Simulation summary

r2SCAN meta-GGA gives francium strontium fluoride (FrSr2F5) (I4/mmm, no. 139) a formation enthalpy of -3.72 eV atom⁻¹.
DFT-LDA predicts that cesium lutetium telluride (CsLuTe2) (R-3m, no. 166) has a formation enthalpy of -1.34 eV atom⁻¹.
HSE06+D3(BJ) gives GeIn2SnTe6 (P31m, no. 157) a formation enthalpy of -0.23 eV atom⁻¹.
PET-OMat-S (machine-learned potential) gives intermetallic Ti4Ru (R-3m, no. 166) a formation enthalpy of -0.33 eV atom⁻¹.
DFT (PBEsol) predicts that Hg6S5Te (P3m1, no. 156) has a formation enthalpy of -0.17 eV atom⁻¹.
r2SCAN meta-GGA predicts that Y4RuCo (I422) has a formation enthalpy of -0.15 eV atom⁻¹.
HSE06 hybrid DFT gives scandium copper silicide (ScCuSi) (P-62m, no. 189) (remark: doubtful: it includes the strain energy of another functional's geometry) a formation enthalpy of -0.72 eV atom⁻¹.
PBEsol+D3(BJ) predicts that Hg8S6SeTe (Pm, no. 6) (remark: doubtful: it includes the strain energy of another functional's geometry) has a formation enthalpy of -0.21 eV atom⁻¹.
r2SCAN+SOC predicts that barium strontium silver antimonide (BaSr3Ag4Sb4) (C2/m, no. 12) (remark: doubtful: it includes the strain energy of another functional's geometry) has a formation enthalpy of -0.89 eV atom⁻¹.
r2SCAN meta-GGA gives CN3Ta2W2 (Pmm2, no. 25) a formation enthalpy of -0.59 eV atom⁻¹.
r2SCAN meta-GGA gives MgNa2SnS4 (I-4) a formation enthalpy of -1.18 eV atom⁻¹.
PET-MAD-S 1.6+D3(BJ) (machine-learned potential) predicts that SrMgZn2F8 (Cmmm) has a formation enthalpy of -3.28 eV atom⁻¹.
TM predicts that Ba2PtSe (P4/mmm) has a formation enthalpy of -1.24 eV atom⁻¹.
r2SCAN+rVV10 predicts that Mo2Se3Te (C2/m, no. 12) has a formation enthalpy of -0.63 eV atom⁻¹.
PET-OMat-S (machine-learned potential) predicts that yttrium cobalt zinc carbide (Y2CoZnC) (P4/mmm, no. 123) has a formation enthalpy of -0.41 eV atom⁻¹.
DFT-LDA predicts that Cr2PtAu5 (I4/mmm) (remark: doubtful: it includes the strain energy of another functional's geometry) has a formation enthalpy of 0.15 eV atom⁻¹.